[PBEsol (partly with r²SCAN force constants) + T-matrix and Boltzmann transport] zinc-blende GeSi (space group F-43m), Sb on Ge's site, ordered model, charge +1, no free-carrier scattering, 1e20 defects/cm³ (remark: the same calculation in r2SCAN missed its lab check on dopants that give free carriers; the real, disordered material conducts heat much less well): phonon thermal conductivity at 300 K with mean free paths limited to 20 nm by boundary scattering = 8.37 W/(m·K), phonon thermal conductivity at 300 K with mean free paths limited to 100 nm by boundary scattering = 19.0 W/(m·K), phonon thermal conductivity at 300 K with mean free paths limited to 1000 nm by boundary scattering = 37.8 W/(m·K)
[HSE06 (partly with r²SCAN force constants) + T-matrix and Boltzmann transport] B3 aluminium phosphide, substitutional gallium on the aluminum site, neutral, defect concentration 1 × 10²⁰ cm⁻³ (remark: the same calculation in r2SCAN missed its lab check): phonon thermal conductivity at 300 K with the defect's mass mismatch but unchanged force constants = 64.1 W/(m·K), κL (300 K, defect IFC perturbation only) = 104 W/(m·K)
[HSE06 (partly with r²SCAN force constants) + T-matrix and Boltzmann transport] rocksalt magnesia, substitutional scandium on the magnesium site, q = +1, no scattering by free electrons or holes (remark: the same calculation in r2SCAN missed its lab check on dopants that give free carriers; the defect's scattering is probably a little low): κL at 300 K with 1 × 10¹⁷ defects/cm³ = 54.9 W/(m·K), lattice thermal conductivity κL (300 K, 1e18 defects/cm³) = 54.8 W/(m·K), phonon contribution to the thermal conductivity at 300 K with 1 × 10¹⁹ defects per cm³ = 54.2 W/(m·K), lattice thermal conductivity (LTC) with 1 × 10^20 defects/cm^3 at T = 300 K = 49.4 W/(m·K), κL at 300 K with 1 × 10²¹ defects/cm³ = 33.7 W/(m·K)
[r²SCAN + T-matrix and Boltzmann transport] c-indium sesquioxide, vacancy on the O sublattice, charge-neutral (remark: this method missed its lab check; a lower structure may have been missed; this charge state may not be the stable one): κL at 300 K with 1 × 10¹⁷ defects/cm³ = 13.4 W/(m·K), lattice thermal conductivity κL (300 K, 1e18 defects/cm³) = 13.3 W/(m·K), phonon contribution to the thermal conductivity at 300 K with 1 × 10¹⁹ defects per cm³ = 12.6 W/(m·K), lattice thermal conductivity (LTC) with 1 × 10^20 defects/cm^3 at T = 300 K = 9.68 W/(m·K), κL at 300 K with 1 × 10²¹ defects/cm³ = 5.49 W/(m·K)
[PBEsol (partly with r²SCAN force constants) + T-matrix and Boltzmann transport] beta-gallia, substitutional iron on the gallium site, octahedral Ga site, charge +2, 3 unpaired electrons, no free-carrier scattering, averaged over directions (remark: the same calculation in r2SCAN missed its lab check on dopants that give free carriers; the defect's scattering is probably a little low; leaves out scattering by the defect's spin or reorientation; the change in the bonds probably reaches beyond the atoms calculated; sensitive to a small gap between the defect's levels): κL at 300 K with 1 × 10¹⁷ defects/cm³ = 17.0 W/(m·K), lattice thermal conductivity κL (300 K, 1e18 defects/cm³) = 16.9 W/(m·K), phonon contribution to the thermal conductivity at 300 K with 1 × 10¹⁹ defects per cm³ = 16.7 W/(m·K), lattice thermal conductivity (LTC) with 1 × 10^20 defects/cm^3 at T = 300 K = 14.8 W/(m·K), κL at 300 K with 1 × 10²¹ defects/cm³ = 8.90 W/(m·K)
[PBEsol (partly with r²SCAN force constants) + T-matrix and Boltzmann transport] 3C-SiC (space group F-43m), Cr on Si's site, neutral, 2 unpaired electrons, 1e20 defects/cm³ (remark: the same calculation in r2SCAN missed its lab check; leaves out scattering by the defect's spin or reorientation; may not be converged in the phonon mesh; from a small supercell, whose images affect the defect strongly): phonon thermal conductivity at 300 K with the defect's mass mismatch but unchanged force constants = 325 W/(m·K), κL (300 K, defect IFC perturbation only) = 343 W/(m·K)
[HSE06 (partly with r²SCAN force constants) + T-matrix and Boltzmann transport] alpha-aluminium oxide (space group R-3c, rhombohedral), substitutional molybdenum on the aluminum site, neutral charge state, spin moment 3 μB, orientationally averaged (remark: the same calculation in r2SCAN missed its lab check; leaves out scattering by the defect's spin or reorientation): κL at 300 K with 1 × 10¹⁷ defects/cm³ = 37.3 W/(m·K), lattice thermal conductivity κL (300 K, 1e18 defects/cm³) = 37.2 W/(m·K), phonon contribution to the thermal conductivity at 300 K with 1 × 10¹⁹ defects per cm³ = 36.0 W/(m·K), lattice thermal conductivity (LTC) with 1 × 10^20 defects/cm^3 at T = 300 K = 29.4 W/(m·K), κL at 300 K with 1 × 10²¹ defects/cm³ = 15.8 W/(m·K)
[HSE06 (partly with r²SCAN force constants) + T-matrix and Boltzmann transport] cubic boron monoarsenide, substitutional oxygen on the arsenic site, Q = -1 e, N_unpaired = 2, off-site relaxation of O, free-carrier scattering omitted, N_defect = 1 x 10^20 cm^-3 (remark: the same calculation in r2SCAN missed its lab check on dopants that give free carriers; leaves out scattering by the defect's spin or reorientation; from a small supercell, whose images affect the defect strongly): phonon thermal conductivity at 300 K with mean free paths limited to 20 nm by boundary scattering = 16.8 W/(m·K), phonon thermal conductivity at 300 K with mean free paths limited to 100 nm by boundary scattering = 37.7 W/(m·K), phonon thermal conductivity at 300 K with mean free paths limited to 1000 nm by boundary scattering = 64.8 W/(m·K)
[PBEsol (partly with r²SCAN force constants) + T-matrix and Boltzmann transport] cubic indium(III) arsenide (space group F-43m, cubic), substitutional tin on the arsenic site, charge -1, defect conc. 1E20 cm-3, w/o free-carrier scattering (remark: the same calculation in r2SCAN missed its lab check on dopants that give free carriers; the defect's scattering is probably a little low; the host's gap nearly or wholly closes in this functional): phonon thermal conductivity at 300 K with mean free paths limited to 20 nm by boundary scattering = 2.65 W/(m·K), phonon thermal conductivity at 300 K with mean free paths limited to 100 nm by boundary scattering = 5.13 W/(m·K), phonon thermal conductivity at 300 K with mean free paths limited to 1000 nm by boundary scattering = 9.55 W/(m·K)
[r²SCAN + T-matrix and Boltzmann transport] wurtzite zinc(II) oxide (space group P63mc, hexagonal), substitutional beryllium on the zinc site, neutral, defect concentration 1 × 10²⁰ cm⁻³ (remark: this method missed its lab check): κ_lat perpendicular to c at 300 K = 37.3 W/(m·K), lattice thermal conductivity along the c axis at 300 K = 41.3 W/(m·K)
[r²SCAN + T-matrix and Boltzmann transport] zinc-blende ZnSe (space group F-43m), B on Zn's site, charge +1, no free-carrier scattering, 1e20 defects/cm³ (remark: this method missed its lab check on dopants that give free carriers; the defect's scattering is probably a little low): phonon thermal conductivity at 300 K with mean free paths limited to 20 nm by boundary scattering = 3.50 W/(m·K), phonon thermal conductivity at 300 K with mean free paths limited to 100 nm by boundary scattering = 6.58 W/(m·K), phonon thermal conductivity at 300 K with mean free paths limited to 1000 nm by boundary scattering = 10.9 W/(m·K)
[HSE06 (partly with r²SCAN force constants) + T-matrix and Boltzmann transport] 2H-aluminium nitride, substitutional arsenic on the aluminum site, +2 charge state, 1 × 10²⁰ defects per cm³, excluding scattering by free carriers, isotropic average (remark: the same calculation in r2SCAN missed its lab check on dopants that give free carriers; the defect's scattering is probably a little low): phonon thermal conductivity at 300 K with mean free paths limited to 20 nm by boundary scattering = 29.3 W/(m·K), phonon thermal conductivity at 300 K with mean free paths limited to 100 nm by boundary scattering = 62.6 W/(m·K), phonon thermal conductivity at 300 K with mean free paths limited to 1000 nm by boundary scattering = 111 W/(m·K)